First-principles data

transition-state theory on r²SCAN+rVV10 gives the etch step (*Ge)2GeCl2 + HF(g) → (*Ge)GeCl2F + *GeH (HF breaking the Ge-Ge back bond; once the site has reacted with 1 Cl2) on Cl/Ge(100)-(2×1) with Cl-Ge-Ge-Cl dimers (1.28 nm² cell) (remark: this method missed its lab check on barriers; includes the strain of a crowded layer) a log10 of the forward rate per vacant site (s⁻¹) from the gas at a reactant partial pressure of 1 Torr and 25 °C of -7.1, a log10 of the forward rate per vacant site (s⁻¹) from the gas at a reactant partial pressure of 1 Torr and 250 °C of -2.3, a log10 of the forward rate per vacant site (s⁻¹) from the gas at a reactant partial pressure of 1 Torr and 600 °C of 0.3, a log₁₀ of the surface reaction rate constant k (s⁻¹) from the adsorbed state at 25 °C of -3.2, a log₁₀ of the surface reaction rate constant k (s⁻¹) from the adsorbed state at 250 °C of 4.1 and a log₁₀ of the surface reaction rate constant k (s⁻¹) from the adsorbed state at 600 °C of 8.1.

transition-state theory on HSE06-D3(BJ)//r²SCAN+rVV10 with a CCSD(T) cluster correction gives the etch step (*O)3Si(OH) + HCl(g) → (*O)3SiCl + H2O(g) (HCl replacing OH) on amorphous SiO2 with 2.1 OSiMe3 and 2.1 OH per nm² (at the Si that starts bonded to O at 1.60, O at 1.61, O at 1.62 and O at 1.65 Å, whose 1.62 Å bond breaks, 1.45 nm² cell) (remark: r2SCAN+rVV10 missed its lab check on barriers; one patch of a glass that a learned potential made; one site of one small amorphous model) a log10 of the forward rate per vacant site (s⁻¹) from the gas at a reactant partial pressure of 1 Torr and 25 °C of -19.5, a log10 of the forward rate per vacant site (s⁻¹) from the gas at a reactant partial pressure of 1 Torr and 250 °C of -10.2, a log10 of the forward rate per vacant site (s⁻¹) from the gas at a reactant partial pressure of 1 Torr and 600 °C of -5.2, a log₁₀ of the surface reaction rate constant k (s⁻¹) from the adsorbed state at 25 °C of -12.8 and a log₁₀ of the surface reaction rate constant k (s⁻¹) from the adsorbed state at 250 °C of -2.1.

transition-state theory on ωB97M-V//r²SCAN+rVV10 predicts that the ligand transfer F* + AlCl2(CH3) → Cl* + AlFCl(CH3), which hands Cl to a top Si atom (originally bonded to 3 N and 1 F) on (0001)-oriented β-Si3N4 with a mixed surface termination of F (6.0 per nm²) and NH (6.0 per nm²) (1.50 nm² cell) (remark: r2SCAN+rVV10 missed its lab check on barriers; a higher saddle may lie on the way; a lower path may exist) has a base-10 logarithm of the forward rate per unoccupied site in s⁻¹, from the gas at 1 Torr, 150 °C of -7.7, a base-10 logarithm of the forward rate per unoccupied site in s⁻¹, from the gas at 1 Torr, 250 °C of -6.2, a base-10 logarithm of the forward rate per unoccupied site in s⁻¹, from the gas at 1 Torr, 350 °C of -5.2, a log10 k (k in s⁻¹) at 150 °C, starting from the adsorbed state of -5.7, a log10 k (k in s⁻¹) at 250 °C, starting from the adsorbed state of -2.2 and a log10 k (k in s⁻¹) at 350 °C, starting from the adsorbed state of 0.1.